Calculated properties

Formula & Space group & Theory & Elastic stiffness constant C$_{44}$ [GPa] & Isotropic Poisson ratio (VRH) & Longitudinal wave velocity of the polycrystalline aggregate [km/s] & v$_{t}$ (polycrystal) [km/s] & θ$_{D}$^el [K] \\
\hline
trigonal CaInO$_{6}$I & P312 & PET-MAD-S 1.6 (machine-learned potential) & 39.31 & 0.294 & 5.601 & 3.025 & 419.9 \\
Na6OSI2 & Fm-3m & DFT (PBEsol) & 12.67 & 0.251 & 3.940 & 2.272 & 259.6 \\
trigonal Cd$_{3}$ZnS$_{3}$Te & P3m1 & BEEF-vdW & 11.96 & 0.355 & 3.700 & 1.753 & 194.6 \\
cubic AuPbSb & F-43m & DFT-LDA & 8.15 & 0.413 & 2.918 & 1.124 & 127.2 \\